Simulation summary

The (001) surface of Ba4InO [I41/a] (4.5 Å film) was studied in HSE06 (remark: doubtful: it includes the strain energy of another functional's geometry), where its surface energy equals 0.32 J/m².
The (100) surface of ZrNb2C2 [Immm] (4.8 Å film) was studied in r2SCAN, where its surface energy equals 3.24 J/m².
Within PET-MAD-S 1.6 (machine-learned potential), a (010)-oriented Ba3Ge4 surface [Immm] (10.0 Å slab) is found to have a surface energy of 0.86 J/m².
a (110)-oriented Y2PtIn surface [P4/mmm] (5.0 Å slab) was studied in HISS (remark: doubtful: it includes the strain energy of another functional's geometry), where its surface energy equals 0.97 J/m².
Within r2SCAN+rVV10, a (001)-oriented Y4RhNi surface [C2/c] (7.6 Å slab) is found to have a surface energy of 1.30 J/m².
Within MACE-MPA-0 (machine-learned potential), a (10-10)-oriented FeCo5 surface [P-62m] (7.4 Å slab) is found to have a surface energy of 2.56 J/m².
Within HSE06, a (11-20)-oriented SrHOBr surface [P6_3mc] (6.2 Å slab) is found to have a surface energy of 0.38 J/m².
The (100) surface of Fe7Co [I4/mmm] (5.9 Å film) was studied in r2SCAN, where its surface energy equals 2.58 J/m².
The (110) surface of Ra2SrPtO6 [Fm-3m] (9.1 Å film) was studied in HSE03 (remark: doubtful: it includes the strain energy of another functional's geometry), where its surface energy equals 0.77 J/m².
a (001)-oriented Co8Al surface [I4/mmm] (3.5 Å slab) was studied in r2SCAN, where its surface energy equals 2.33 J/m².
a (11-20)-oriented Zr2Ni3CuGa2 surface [P3m1] (4.1 Å slab) was studied in r2SCAN+rVV10 (remark: doubtful: it includes the strain energy of another functional's geometry), where its surface energy equals 2.17 J/m².
a (110)-oriented Sc5GeTe4 surface [I4/m] (12.9 Å slab) was studied in PET-MAD-S 1.6 (machine-learned potential), where its surface energy equals 0.55 J/m².